According to HSEsol, the (010) surface of Cu₇Co (No. 11) (6.2-Å-thick slab) (remark: doubtful: the result may owe much to the strain of another method's geometry) has a magnetic moment of 0.26 μB/atom.

According to DFT-r2SCAN, Cu₃Ti₃Ta (No. 183) has a V/N of 14.7 Å^3/atom.

At the DFT-r2SCAN level, the (101̄0) surface of InY₃Mg₂ (No. 164) (9.1-Å-thick slab) shows an E_vac − EF of 3.38 eV.

At the DFT-r2SCAN level, the (010) surface of Cd₂Cs₂OSe₂ (No. 12) (6.5-Å-thick slab) shows an ionisation energy of 4.52 eV.

At the DFT-r2SCAN level, a substitutional Mn impurity at the Ti site (Mn_{Ti}) in Co₁₂NbTaTi₂ (No. 123) (on 1 of 4 sublattice sites) shows a near-Fermi-level density of states (DOS, window half-width ≈ 0.4 eV) of 0.960 states/eV per atom.

At the DFT-r2SCAN level, a substitutional Mo impurity at the Al site (Mo_{Al}) in Al₂Pd (No. 225) (on 1 of 32 sublattice sites) shows a near-Fermi-level density of states (DOS, window half-width ≈ 0.4 eV) of 0.384 states/eV per atom.

At the SevenNet-l3i5 (machine-learned potential) level, CuNiLa₂Ge₂ (No. 187) shows a C44 of 31.48 GPa, a ν (Hill average) of 0.351, a longitudinal acoustic velocity (polycrystalline average) of 4.077 km/s, a transverse sound velocity vt of the polycrystalline aggregate of 1.954 km/s and a Debye temperature derived from elastic moduli of 234.6 K.

At the DFT-r2SCAN level, Cl substituting for Se in Cd4SSeTe2 (I-42m) (1 in 4) shows a unit cell dimension a of 6.352 angstrom, a c-axis length of 12.44 angstrom, an average of the 4 shortest interatomic distances from the doping site of 2.851 angstrom and a ΔV_atom/V_atom of 1.151 %.

According to vdW-DF3-opt2, Zn₄LaBa (No. 191) (remark: doubtful: it includes the strain energy of another functional's geometry) has an E_f of -0.33 eV/atom.

According to DFT-PBEsol, Zr₅CaN₆ (No. 12) has a theoretical energy band gap of 0.00 eV.

At the DFT-PBEsol level, the (110) surface of MnCr₅ (No. 12) (10.6-Å-thick slab) shows a near-Fermi-level density of states (DOS, window half-width ≈ 0.2 eV) of 1.076 states/eV per atom.

According to SevenNet-l3i5 (machine-learned potential), Fe₃Ta₂Zr (No. 123) has a V/N of 14.9 Å^3/atom.

According to DFT-PBEsol, Lu₂GeTe (No. 122) has an E_f of -0.47 eV/atom.

At the DFT-r2SCAN level, a substitutional Sn impurity at the Pt site (Sn_{Pt}) in fluorite-type In₂Pt (doped with 12.5% tin) shows a near-Fermi-level density of states (DOS, window half-width ≈ 0.4 eV) of 0.353 states/eV per atom.

At the DFT-r2SCAN level, the (100) surface of MoTaSi (No. 62) (6.8-Å-thick slab) shows a near-Fermi-level density of states (DOS, window half-width ≈ 0.2 eV) of 0.623 states/eV per atom.

At the DFT-HSE06 level, the (110) surface of BiPdCa (No. 216) (11.8-Å-thick slab) shows an E_vac − EF of 3.67 eV.

At the DFT-r2SCAN level, a neutral Y-on-Bi antisite defect (Y_{Bi}) in Bi₃Y₄ (No. 220) (28-site supercell, μ_Y at the Y-rich limit) shows a formation energy of 1.62 eV.

According to DFT-PBEsol, neutral interstitial Os (Osᵢ) in OsLa₆I₁₀ (No. 2) (supercell of 34 atoms) has a total spin magnetic moment of the cell of 0.085 μ_B and a largest single-site spin moment (m_max) of 0.053 μ_B.

At the DFT-HSE06 level, the (110) surface of HfSc₄Mg₃ (No. 123) (11.4-Å-thick slab) shows a near-Fermi-level density of states (DOS, window half-width ≈ 0.2 eV) of 0.840 states/eV per atom.

At the rev-vdW-DF2 level, La₂SbBr₂ (No. 164) shows a V/N of 34.5 Å^3/atom.

According to DFT-r2SCAN, a substitutional Hg impurity at the Cd site (Hg_{Cd}) (site 4 of 4) in ZnCd₂S₂Se (No. 1) (on 1 of 8 sublattice sites) has a unit cell dimension a of 4.078 angstrom, a lattice constant b of 7.126 angstrom, a c-axis length of 10.89 angstrom, an average of the 4 shortest interatomic distances from the doping site of 2.613 angstrom and a ΔV_atom/V_atom of 0.185 %.

At the r²SCAN+D3(BJ) level, Ga₈Te₅Se₃ (No. 6) shows a V/N of 28.3 Å^3/atom.

According to DFT (LDA), the (101̄0) surface of Ag₅Pt (No. 189) (4.3-Å-thick slab) (remark: doubtful) has an E_vac − EF of 4.70 eV.

At the DFT-r2SCAN level, a substitutional Pt impurity at the Rh site (Pt_{Rh}) in Ga₂NiRhSr (No. 119) (on 1 of 5 sublattice sites) shows a substitutional energy of -0.33 eV.

At the MS0 level, MoAs (P-6m2) shows a near-Fermi-level density of states (DOS, window half-width ≈ 0.4 eV) of 0.412 states/eV per atom.

According to DFT-PBEsol, the (0001) surface of Ir₃Sc₄ (No. 166) (21.9-Å-thick slab) has an E_vac − EF of 2.89 eV.

At the DFT-HSE06 level, the (101̄0) surface of CoV₂BaO₈ (No. 147) (8.9-Å-thick slab) shows a largest single-site spin moment (m_max) of 2.552 μ_B.

According to ωB97X, SnCdNa₂Cl₆ (No. 146) has a theoretical largest energy gap near the Fermi level of 8.558 eV and a theoretical HOMO-LUMO gap of 8.558 eV.

According to vdW-DF-cx, a 2D slab of ZrSe₂ (No. 166) (4 ML) has a mh* (harmonic average over directions) of 0.173 m0.

According to DFT-HSE06, the (100) surface of BeCd3Te4 (I-42m) (15.7 Å film) has an E_surf of 0.69 J m-2.

At the DFT-PBEsol level, the (010) surface of PbK₂SSe (No. 11) (10.8-Å-thick slab) shows an ionisation energy of 4.05 eV.

According to DFT (LDA), a substitutional I impurity at the Se site (I_{Se}) in YNaSSe (No. 160) (on 1 of 7 sublattice sites) has a theoretical largest energy gap near the Fermi level of 1.972 eV and a theoretical HOMO-LUMO gap of 0.000 eV.